Sr2Ag12Al5 (R-3m) was studied in r2SCAN meta-GGA, where its unscreened free-electron (Drude) plasma energy equals 4.08 eV, its lowest of the three principal unscreened plasma energies equals 3.95 eV, its lowest plasmon frequency equals 8.58 eV, its plasmonic quality factor −ε1/ε2 at 633 nm equals 1.3, its fraction of incident sunlight absorbed by an opaque specimen equals 26 % and its luminous transmittance of a 10 nm thick film equals 32 %.
YBi2PuO8 (C2/m) was studied in r²SCAN shifted to the HSE06 gap, where its static refractive index n(0) equals 2.30, its optical dielectric constant equals 5.30, its real part of the complex refractive index at 589 nm equals 2.67, its Δn (long-wavelength limit) equals 0.216, its 589 nm birefringence equals 0.517 and its direct absorption edge (α = 1 μm⁻¹) equals 2.15 eV.
Within r²SCAN+U, Ni3(PO4)2 (nickel orthophosphate) (P-1) is found to have a per-atom electron population of the occupied Ni(3d) states of 8.2, a centroid of the occupied Ni 3d PDOS (E_VBM = 0) of -2.75 eV, a per-atom electron population of the occupied P(3p) states of 1.0, a centroid of the occupied P 3p PDOS (E_VBM = 0) of -5.53 eV, a per-atom electron population of the occupied O(2p) states of 5.1 and a centroid of the occupied O 2p PDOS (E_VBM = 0) of -3.32 eV.
rutile vanadium(IV) oxide (P4_2/mnm) was studied in r²SCAN+U, where its average net Bader charge per V atom equals 2.24 e and its average net Bader charge per O atom equals -1.12 e.
Within r2SCAN meta-GGA, Na3USn2S6 (C2/m) is found to have an average net Bader charge per Na atom of 0.87 e, an average net Bader charge per U atom of 2.15 e, an average net Bader charge per Sn atom of 1.11 e and an average net Bader charge per S atom of -1.16 e.
ScNb2Mn3 (P4/mmm) was studied in r2SCAN meta-GGA, where its logarithmic derivative of the magnetic moment with respect to volume equals 1.21 and its incompressibility K equals 84.4 GPa.
Within r2SCAN meta-GGA, CaYAuSi3 (Fmmm) is found to have an average Bader volume per Ca atom of 13.6 Å3, an average Bader volume per Y atom of 16.2 Å3, an average Bader volume per Au atom of 28.6 Å3 and an average Bader volume per Si atom of 21.5 Å3.
Within r²SCAN+rVV10, Sr6PdBi2 (P-62m) is found to have an average Bader volume per Sr atom of 24.7 Å3, an average Bader volume per Pd atom of 60.9 Å3 and an average Bader volume per Bi atom of 60.5 Å3.
NaTl2PaTe4 (P2/m) was studied in r²SCAN+rVV10, where its ΔE(VB1–VB2) equals 0.52 eV.
Ca2Pt2Au (C2/c) was studied in r2SCAN meta-GGA, where its elastic constant C11 equals 134 GPa, its elastic constant C12 equals 67.3 GPa, its elastic constant C13 equals 69.6 GPa, its elastic constant C22 equals 127 GPa, its elastic constant C23 equals 63.4 GPa and its elastic constant C33 equals 108 GPa.
Within r2SCAN meta-GGA, Cu3TiS4 (P-43m) is found to have an ωp of 1.48 eV, a √⟨v_F²⟩ of 1.29 ×10⁵ m/s, a product of resistivity and mean free path of 32.8 ×10⁻¹⁶ Ω m² and a spin polarization P of the electric current of -47 %.
LaYAgZn (F-43m) was studied in r2SCAN meta-GGA, where its mean atomic volume equals 25.4 Å³/atom.
Fr2YbInI6 (Fm-3m) was studied in r²SCAN+rVV10, where its principal component of the electric field gradient at the francium site equals -0.06 ×10²¹ V/m², its η of the EFG at Fr equals 0.38, its principal component of the electric field gradient at the indium site equals -0.05 ×10²¹ V/m², its η of the EFG at In equals 0.72, its In quadrupolar coupling magnitude equals 0.846 MHz and its maximum indium nuclear quadrupole resonance (NQR) frequency equals 0.135 MHz.
BaYNiS3 (Cmcm) was studied in r2SCAN meta-GGA, where its barium 5d density of states at the Fermi energy per eV per barium atom equals 0.028, its yttrium 4d density of states at the Fermi energy per eV per yttrium atom equals 0.082, its nickel 3d density of states at the Fermi energy per eV per nickel atom equals 0.93 and its sulfur 3p density of states at the Fermi energy per eV per sulfur atom equals 0.067.
Ag(HF2)2F2 (C2/m) was studied in r²SCAN+rVV10, where its energy above the convex hull equals 56 meV per atom, its E_coh equals 2.69 eV/atom and its density ρ equals 3.66 g/cm3.
Within r²SCAN+rVV10, NaAg2TeCl8 (P2/m) is found to have a magnetization M of 0.08 μB per atom.
Ca3Pd4Si4 (I-43m) was studied in r2SCAN meta-GGA, where its absorptive part of the interband relative permittivity at 0.5 eV equals 49, its absorptive part of the interband relative permittivity at 0.75 eV equals 30, its absorptive part of the interband relative permittivity at 1 eV equals 18, its absorptive part of the interband relative permittivity at 1.25 eV equals 15, its absorptive part of the interband relative permittivity at 1.5 eV equals 17 and its absorptive part of the interband relative permittivity at 2 eV equals 16.
RbAg2Cl3 (Immm) was studied in HSE06 hybrid DFT, where its calculated E_gap equals 2.81 eV.
Within r2SCAN meta-GGA, weberite-type Sm3TaO7 (Cmcm) is found to have an elastic constant C44 of 108 GPa, an elastic constant C55 of 91.4 GPa and an elastic constant C66 of 84.1 GPa.
Na3PTe4 (I-43m) was studied in r²SCAN+rVV10, where its nearest-neighbour P–Te distance equals 2.48 Å and its nearest-neighbour Na–Te distance equals 3.20 Å.
Pb(HF2)F3 (C2/c) was studied in r²SCAN+rVV10, where its calculated smallest direct gap including spin–orbit coupling (SOC) equals 3.04 eV.
Ba2HgO3 (R-3m) was studied in r²SCAN shifted to the HSE06 gap, where its direct absorption edge (α = 1 μm⁻¹) equals 3.64 eV, its calculated offset of the absorption onset above the band gap equals 0.13 eV, its direct absorption edge (α = 10 μm⁻¹) equals 3.92 eV, its α at 589 nm (direct transitions only) equals 0.00 per μm and its η_max of an ideal 0.5 μm thick solar cell (direct transitions only) equals 0.9 %.
Ba2LaRuO6 (R-3) was studied in r2SCAN meta-GGA, where its average net Bader charge per Ba atom equals 1.58 e, its average net Bader charge per La atom equals 2.07 e, its average net Bader charge per Ru atom equals 2.15 e and its average net Bader charge per O atom equals -1.23 e.
MgCrSi2O6 (P2_1/c) was studied in HSE06 hybrid DFT, where its calculated E_gap equals 3.27 eV.
Within r2SCAN meta-GGA, CaCoN3 (C2/m) is found to have a largest sphere-integrated spin magnetisation of 1.19 μB.
CrRh5 (Cmmm) was studied in r2SCAN meta-GGA, where its nearest-neighbour Cr–Rh distance equals 2.66 Å and its nearest-neighbour spacing d(Rh–Rh) equals 2.66 Å.
Within r²SCAN+rVV10, NiH6I2 (C2/m) is found to have an enthalpy of formation of -0.02 eV/atom.
monoclinic silver monoxide was studied in r2SCAN meta-GGA, where its elastic constant C11 equals 101 GPa, its elastic constant C12 equals 71.0 GPa, its elastic constant C13 equals 61.7 GPa, its elastic constant C22 equals 76.6 GPa, its elastic constant C23 equals 60.3 GPa and its elastic constant C33 equals 140 GPa.
Tb4HfAl15 (R-3m) was studied in r2SCAN meta-GGA, where its average interband contribution to Im(ε) in the 800–2500 nm range equals 45.
Within r²SCAN+rVV10, KEuGeS4 (P2_1) is found to have an ωp of 0.65 eV, a √⟨v_F²⟩ of 1.05 ×10⁵ m/s, a product of resistivity and mean free path of 161 ×10⁻¹⁶ Ω m², a minimum plasma frequency of 0.26 eV, a plasma frequency along the direction where it is highest of 1.04 eV and a ρ0λ along the best axis of 78.7 ×10⁻¹⁶ Ω m².
Within r2SCAN meta-GGA, Y4InGe3 (Pmm2) is found to have a ρ × λ (worst axis) of 65.1 ×10⁻¹⁶ Ω m².
Within r2SCAN meta-GGA, K3SmTb2O6 (C2/m) is found to have a conduction-band effective mass at 10° from [101] of 0.68 m0 and a me* perpendicular to that axis of 0.69 m0.